Simulation summary

Crystal & System & Method & Remark & Result \\
\hline
interface model of orthorhombic Hf$_{0.5}$Zr$_{0.5}$O$_2$(100) on a-SiO$_2$ & O vacancy with 2 La in place of Zr and Hf beside it (charge 0; 0.8 Å into the orthorhombic Hf0.5Zr0.5O2 from the interface; nearest its centre are La at 1.6 Å, O at 1.7 Å and La at 1.9 Å) in a stack & PBEsol on HSE06 geometries & atoms' shifts narrowly missed their lab check; one small model of the interface; the alloy is an ordered stand-in & defect-induced chemical shift of the oxygen 1s binding energy (initial state, one atom, lower-valued of 2 environments at 3.8 Å from the defect centre) -0.26 eV; initial-state ΔBE(O 1s) due to the defect (single atom, higher ΔBE of 2 site types 3.8 Å from defect center) 0.26 eV; initial-state Si 2p XPS shift produced by the defect at a single atomic site 3.9 Å from its center -0.11 eV; initial-state O 1s XPS shift produced by the defect at a single atomic site 4.0 Å from its center 0.08 eV; initial-state O 1s XPS shift produced by the defect at a single atomic site 4.1 Å from its center -0.16 eV; initial-state O 1s XPS shift produced by the defect at a single atomic site 4.3 Å from its center -0.38 eV \\
(001)Ge/GeO$_2$ structure & interstitial H (charge -1; 2.6 Å into the amorphous GeO2 from the interface; nearest its centre are H at 0.0 Å, O at 1.0 Å and O at 2.3 Å) in a stack & PBEsol on HSE06 geometries & atoms' shifts narrowly missed their lab check; one small model of the interface; atoms move off their sites; the H stays a proton, with its electrons on the stack's own atoms & initial-state O 1s XPS shift produced by the defect at a single atomic site 1.0 Å from its center -0.33 eV; initial-state O 1s XPS shift produced by the defect at a single atomic site 2.3 Å from its center 0.13 eV; initial-state Ge 2p XPS shift produced by the defect at a single atomic site 2.3 Å from its center -0.38 eV; defect-induced chemical shift of the oxygen 1s binding energy (initial state, one atom, lower-valued of 2 environments at 2.8 Å from the defect centre) 0.01 eV; initial-state ΔBE(O 1s) due to the defect (single atom, higher ΔBE of 2 site types 2.8 Å from defect center) 0.11 eV; initial-state O 1s XPS shift produced by the defect at a single atomic site 3.0 Å from its center -0.35 eV \\